DFT results

| formula | space group | case | functional | remark | result |
|---|---|---|---|---|---|
| FrAgSnCl6 | P312 | - | DFT (r2SCAN) | doubtful | hole effective mass (harmonic mean over directions) 6.781 m_0 |
| Y₂Pt₆Si | C2/m, no. 12 | - | DFT-PBEsol | - | electronic density of states near the Fermi level (within about 0.2 eV) 0.383 states/eV per atom; G_VRH 62.47 GPa; Young's modulus E in the Hill approximation 168.6 GPa; νH 0.349; aggregate compressional wave velocity VP 4.284 km s⁻¹; transverse sound velocity vt of the polycrystalline aggregate 2.063 km s⁻¹ |
| LuAgTe2 | P-421m | (100) surface, 13.7 Å film | DFT-PBEsol | - | IP 5.35 eV |
| MgYPd | - | (001)-cut slab, about 13 Å thick (on the ordered crystal's own axes), with Lu for the outermost Y | DFT-PBEsol | - | electronic density of states near the Fermi level (within about 0.2 eV) 0.737 states/eV per atom |
| Ba₃Hf₂ZrO₉ | P-3m1, no. 164 | neutral vacancy on the Ba sublattice (site 2 of 2), 45-atom cell | r2SCAN+D3(BJ)-ATM | - | computed width of the largest electronic gap close to EF 4.118 eV; computed E_LUMO − E_HOMO 0.000 eV |
| LaZnC | C2/m, no. 12 | - | vdW-DF-C09 | - | electronic density of states near the Fermi level (within about 0.4 eV) 0.688 states/eV per atom |
| Al₆C₃N₂ | R-3m, no. 166 | - | CAM-B3LYP | - | computed width of the largest electronic gap close to EF 3.519 eV; computed E_LUMO − E_HOMO 3.519 eV |
| InAlGa2As2P2 | Pm | - | DFT-PBEsol | - | InGa₃As₂P₂–InAl₃As₂P₂ mixing energy (Pmm2 endmembers as reference) 0.577 meV atom⁻¹ |
| RbKCd₂As₂ | P4mm, no. 99 | neutral Cd self-interstitial, 24-atom cell, from the pure elements | PET-OMAD-S (machine-learned potential) | - | energy of formation 2.01 eV |
| HfZrTi₂S₈ | - | Sb-for-Ti substitution in a sheet, 1 in 6 | optB88-vdW | - | work function Φ 6.27 eV |
| ordered SnS₀.₂₅Se₁.₇₅ | Cm, no. 8 | - | SCAN | doubtful | hole effective mass (harmonic mean over directions) 0.934 m_0 |
| HfPdSb | Pnma, no. 62 | (0 1 0) facet, 10.9 Å film | DFT (r2SCAN) | - | average nearest-neighbor distance 2.711 Å; film thickness measured between the outermost atomic centers 9.546 Å; closest atom–atom distance 2.607 Å |